r²SCAN+rVV10 gives non-crystalline Sn0.78Zn0.15Ga0.07O1.81 (remark: a learned potential made the glass) a ρ of 6.375 g/cm^3, an E-modulus of 123 GPa, a ⟨CN_cation⟩ of 5.56, an average bond length of 2.047 Å and a per-atom formation energy of -1.74 eV per atom.
r²SCAN+rVV10 predicts that non-crystalline Ag0.05Sn0.05Se0.78S0.12 (remark: a learned potential made the glass) has a ρ of 4.455 g/cm^3, an E-modulus of 16.4 GPa, an average CN of 2.41, an average bond length of 2.452 Å and a per-atom formation energy of 0.0446 eV per atom.